Compound  Case  Method  Remark  E_reversed − E_initial (dopants fixed in place) [meV per formula unit]  Half of the polarisation reversal 2P_s along the c-axis [μC/cm²]
polar orthorhombic (Pca21) HfO2 with Y on 6.25% of the cation sites and compensating vacancies on 1.56% of the O sites  (001) film at +2% biaxial strain, one quasi-random Hf30Y2O63 cell, uniform polarization reversal through the tetragonal structure  DFT-r2SCAN  not checked against measurements; the tetragonal structure is no minimum here, so the path may pass by others  15.8  39.8